When ZrN (Fm-3m) is measured, the C44 is 138 GPa (rock salt), the Poisson's ratio is 0.25 and the Debye temperature is 515 K (B1, calorimetric, computed per mole of metal atoms, not per mole of all atoms, low-temperature specific heat). At the DFT (LDA) level, rock-salt zirconium nitride shows an elastic modulus C44 of 125.4 GPa, a Hill-averaged Poisson ratio of 0.255, a longitudinal sound speed in the polycrystalline material of 8.198 km s⁻¹, a transverse elastic wave velocity in the polycrystal of 4.705 km s⁻¹ and a θ_D from the mean sound velocity of 687.6 K.